Calculated properties

## Hg<sub>2</sub>SnSe<sub>4</sub> in I-4
r2SCAN+rVV10 results
bulk-to-shear modulus ratio: 2.24
longitudinal sound velocity v<sub>L</sub>: 2.83 km/s
v<sub>t</sub>: 1.50 km/s
average speed of sound: 1.67 km/s
Debye temperature θ<sub>D</sub>: 164 K
κ<sub>min</sub>: 0.35 W/mK

## NiTi<sub>6</sub>N<sub>4</sub> in Cmcm
r2SCAN results
remark: metallic, and in good metals electrons carry most of the heat
bulk-to-shear modulus ratio: 1.69
longitudinal sound velocity v<sub>L</sub>: 8.74 km/s
v<sub>t</sub>: 5.03 km/s
average speed of sound: 5.58 km/s
Debye temperature θ<sub>D</sub>: 749 K
κ<sub>min</sub>: 2.1 W/mK

## In2CrTeO8 in Cmmm
r2SCAN results
bulk-to-shear modulus ratio: 2.28
longitudinal sound velocity v<sub>L</sub>: 6.88 km/s
v<sub>t</sub>: 3.62 km/s
average speed of sound: 4.05 km/s
Debye temperature θ<sub>D</sub>: 530 K
κ<sub>min</sub>: 1.5 W/mK

## Ag<sub>2</sub>PtO<sub>4</sub> in C2/m
r2SCAN results
remark: metallic, and in good metals electrons carry most of the heat
bulk-to-shear modulus ratio: 3.07
longitudinal sound velocity v<sub>L</sub>: 3.72 km/s
v<sub>t</sub>: 1.77 km/s
average speed of sound: 1.99 km/s
Debye temperature θ<sub>D</sub>: 253 K
κ<sub>min</sub>: 0.74 W/mK

## TbNbO4 in C2/c
r2SCAN results
bulk-to-shear modulus ratio: 2.41
longitudinal sound velocity v<sub>L</sub>: 5.80 km/s
v<sub>t</sub>: 3.00 km/s
average speed of sound: 3.36 km/s
Debye temperature θ<sub>D</sub>: 431 K
κ<sub>min</sub>: 1.2 W/mK

## BaGd2O4 in Fd-3m
r2SCAN results
bulk-to-shear modulus ratio: 3.33
longitudinal sound velocity v<sub>L</sub>: 4.74 km/s
v<sub>t</sub>: 2.20 km/s
average speed of sound: 2.47 km/s
Debye temperature θ<sub>D</sub>: 279 K
κ<sub>min</sub>: 0.73 W/mK

## ordered YSn<sub>0.5</sub>Ge<sub>0.5</sub> in P2<sub>1</sub>/m
r2SCAN results
remark: metallic, and in good metals electrons carry most of the heat
bulk-to-shear modulus ratio: 1.59
longitudinal sound velocity v<sub>L</sub>: 4.79 km/s
v<sub>t</sub>: 2.80 km/s
average speed of sound: 3.11 km/s
Debye temperature θ<sub>D</sub>: 316 K
κ<sub>min</sub>: 0.67 W/mK

## LiBaAs in P-6m2
r2SCAN+rVV10 results
bulk-to-shear modulus ratio: 1.48
longitudinal sound velocity v<sub>L</sub>: 4.01 km/s
v<sub>t</sub>: 2.39 km/s
average speed of sound: 2.64 km/s
Debye temperature θ<sub>D</sub>: 263 K
κ<sub>min</sub>: 0.55 W/mK

## ordered Zr<sub>0.75</sub>Ti<sub>0.25</sub>N in Pm-3m
r2SCAN results
remark: metallic, and in good metals electrons carry most of the heat
bulk-to-shear modulus ratio: 1.59
longitudinal sound velocity v<sub>L</sub>: 8.42 km/s
v<sub>t</sub>: 4.93 km/s
average speed of sound: 5.46 km/s
Debye temperature θ<sub>D</sub>: 720 K
κ<sub>min</sub>: 2.0 W/mK

## CaLa4Ga5 in P4/mmm
r2SCAN results
remark: metallic, and in good metals electrons carry most of the heat
bulk-to-shear modulus ratio: 1.98
longitudinal sound velocity v<sub>L</sub>: 3.83 km/s
v<sub>t</sub>: 2.11 km/s
average speed of sound: 2.35 km/s
Debye temperature θ<sub>D</sub>: 235 K
κ<sub>min</sub>: 0.51 W/mK

## NiPd<sub>3</sub>Al<sub>4</sub> in P4/mmm
r2SCAN results
remark: metallic, and in good metals electrons carry most of the heat
bulk-to-shear modulus ratio: 2.73
longitudinal sound velocity v<sub>L</sub>: 5.89 km/s
v<sub>t</sub>: 2.92 km/s
average speed of sound: 3.28 km/s
Debye temperature θ<sub>D</sub>: 409 K
κ<sub>min</sub>: 1.1 W/mK

## RhPd<sub>2</sub>Pt<sub>9</sub> in P4/mmm
r2SCAN results
remark: metallic, and in good metals electrons carry most of the heat
bulk-to-shear modulus ratio: 3.54
longitudinal sound velocity v<sub>L</sub>: 4.23 km/s
v<sub>t</sub>: 1.92 km/s
average speed of sound: 2.16 km/s
Debye temperature θ<sub>D</sub>: 260 K
κ<sub>min</sub>: 0.73 W/mK

## BaCuSbSe3 in P21/m
r2SCAN+rVV10 results
bulk-to-shear modulus ratio: 1.81
longitudinal sound velocity v<sub>L</sub>: 3.74 km/s
v<sub>t</sub>: 2.11 km/s
average speed of sound: 2.35 km/s
Debye temperature θ<sub>D</sub>: 234 K
κ<sub>min</sub>: 0.49 W/mK

## UFeB<sub>4</sub> in Pbam
r2SCAN results
remark: metallic, and in good metals electrons carry most of the heat
bulk-to-shear modulus ratio: 1.16
longitudinal sound velocity v<sub>L</sub>: 7.06 km/s
v<sub>t</sub>: 4.47 km/s
average speed of sound: 4.91 km/s
Debye temperature θ<sub>D</sub>: 689 K
κ<sub>min</sub>: 2.0 W/mK

## Ba13Sn8Si6As22 in I-42m
r2SCAN+rVV10 results
bulk-to-shear modulus ratio: 2.01
longitudinal sound velocity v<sub>L</sub>: 3.46 km/s
v<sub>t</sub>: 1.89 km/s
average speed of sound: 2.11 km/s
Debye temperature θ<sub>D</sub>: 204 K
κ<sub>min</sub>: 0.43 W/mK

## YZr<sub>2</sub>Sn in Cmcm
r2SCAN results
remark: metallic, and in good metals electrons carry most of the heat
bulk-to-shear modulus ratio: 1.67
longitudinal sound velocity v<sub>L</sub>: 4.75 km/s
v<sub>t</sub>: 2.74 km/s
average speed of sound: 3.04 km/s
Debye temperature θ<sub>D</sub>: 307 K
κ<sub>min</sub>: 0.65 W/mK